Calculated properties

CdSiN2 (Pna21), temperature: 900 by Boltzmann equation in r2SCAN => average lattice thermal conductivity at 900 K from the Boltzmann transport equation with r2SCAN 7.06 W/m·K, minimum principal component of κph(900 K) from the BTE at the r²SCAN level 6.43 W/m·K, highest-to-lowest directional ratio of lattice thermal conductivity κl at 900 K obtained by solving the BTE with r2SCAN force constants 1.17, r2SCAN BTE mode-averaged phonon linewidth normalized by frequency at 900 K 2.85 %, off-diagonal share of the lattice thermal conductivity at 900 K from r2SCAN Boltzmann transport 7.97 %